{"compound": "ZnSn4MgO6", "system": "Zn_Sn^{0} defect (site 2 of 4) in a sheet, 36-atom host supercell", "method": "HSE06", "remark": "doubtful", "electron affinity χ [eV]": 2.40}
{"compound": "InAu2Sb", "space_group": "Pmmn", "system": "(100) surface, 6.5 Å film", "method": "MACE-MPA-0 (machine-learned potential)", "surface energy γ [J m-2]": 0.55}
{"compound": "Nb2CN", "space_group": "P3m1", "system": "W substituting for Nb (site 3 of 4), 25% W", "method": "HSE06", "DOS within ~0.4 eV of E_F [states/eV per atom]": 0.303}
{"compound": "ZnRh3", "space_group": "I4/mmm, No. 139", "system": "V_Zn^{0} defect, 32-atom supercell, Zn-rich conditions", "method": "PBEsol", "E_form [eV]": 2.65}
{"compound": "IrBi2", "space_group": "C2/m", "system": "(110) surface, 7.8 Å film", "method": "PBEsol", "surface energy γ [J m-2]": 0.97}
{"compound": "Pb4Na2Rb2SbAs3", "space_group": "Cm, No. 8", "method": "PET-MAD-S 1.6 (machine-learned potential)", "K_0 [GPa]": 23}
{"compound": "AlCrZrC", "space_group": "P-6m2, No. 187", "system": "(11-20) surface plane, slab thickness = 4.6 Å", "method": "BLYP", "DOS within ~0.2 eV of E_F [states/eV per atom]": 0.547, "largest atomic spin magnetic moment [μ_B]": 0.002}
{"compound": "Ga4Ni3IrY2", "space_group": "C222, No. 21", "system": "Pt_Ni defect (4-fold site), 1-in-9 replacement", "method": "PBEsol", "a-axis lattice constant [Å]": 5.717, "cell parameter along the b axis [Å]": 5.733, "lattice parameter c [Å]": 9.904, "average distance from the dopant site to its 4 nearest neighbors [Å]": 2.530, "atomic volume change ΔΩ/Ω_0 [%]": 0.998}
{"compound": "Ba2Nb5O9", "space_group": "P4/mmm", "system": "Pb substituting for Nb (5-fold site), 1 in 10", "method": "PET-OMAD-S (machine-learned potential)", "ΔE_sub [eV]": 5.03}
{"compound": "Pt3BSi8P6", "space_group": "P1", "system": "close pair", "method": "r2SCAN+rVV10", "remark": "doubtful", "E_int of the pair (< 0 for attraction) [eV]": 0.041}
{"compound": "MnK2I5Cl", "space_group": "I4mm, No. 107", "method": "HSE06", "net magnetic moment μ [Bohr magnetons per atom]": 0.33}
{"compound": "In2AlAs3", "space_group": "Imm2", "system": "(010) surface, 18.9 Å film", "method": "PBEsol", "surface energy γ [J m-2]": 0.56}